Simulation summary

- In2MgSr3 (P4/mmm, tetragonal): SG4 energy of formation -0.30 eV per atom
- AlIn3SbN3 (Pmm2, orthorhombic): DFT-HSE06 energy of formation 0.08 eV per atom
- Zn3Si2GeP6 (C2, monoclinic): vdW-DF3-opt2 energy of formation -0.25 eV per atom
- Li2InGaTe4 (I-42m): DFT-HSE06 energy of formation -0.75 eV per atom
- Sn3HfS3Se5 (P3m1, trigonal): r2SCAN+D3(BJ) energy of formation -0.79 eV per atom
- ThCaRb2Se4 (P2/m, monoclinic): r2SCAN+D3(BJ)+SOC energy of formation -1.97 eV per atom
- Pt4Sc2Mg2B (I4/mmm, tetragonal): DFT-r2SCAN energy of formation -0.84 eV per atom
- Hg4PbTe5 (Imm2, orthorhombic): MACE-MPA-0 (machine-learned potential) energy of formation -0.18 eV per atom